Q: What does GGA-PBE give for the (112̄0) face of ScAlCTe in R3m, #160 (d_slab = 11.4 Å) (remark: doubtful: it includes the strain energy of another functional's geometry)?
A: The surface energy σ is 0.54 J m-2.